SrHN (Cmcm), (001) surface, 16.3 Å film | r²SCAN | electron affinity: 1.07 eV
V₃W(001) slab (Cmcm), 6.4 Å film | r²SCAN | surface energy: 2.94 J/m2
La₄BiAs₂Te (P2/m) | OFR2 | density of states within about 0.4 eV of the Fermi level: 0.347 states/eV per atom
Ta3As (P1), neutral As vacancy, 32-atom cell | PBEsol | density of states within about 0.4 eV of the Fermi level: 0.675 states/eV per atom